Task: estimate the PBE+D3(BJ) result for rutile-type SiO2.
Answer: relative total energy (C2 phase taken as zero) -2.22 meV per atom